When the reaction Ru(chd)(CO)2* + H2 → Ru(chd)(CO)2(H2) (which leaves the surface) on amorphous HfO2 (6.7 OH·nm⁻²) following chemisorption of Ru(chd)(CO)3 as Ru(chd)(CO)2* + CO (1.19 nm² surface unit cell, gas-phase pressure of 10 Pa) is calculated with transition-state theory on HSE06-D3(BJ)//r2SCAN+rVV10 (remark: not checked against measurements; one patch of a glass that a learned potential made), the lg(r_net / s⁻¹) per site, competing pathways excluded, T = 150 °C is -2.5, the lg(r_net / s⁻¹) per site, competing pathways excluded, T = 250 °C is -0.6, the lg(r_net / s⁻¹) per site, competing pathways excluded, T = 350 °C is 0.3 and the lg(r_net / s⁻¹) per site, competing pathways excluded, T = 450 °C is 0.9.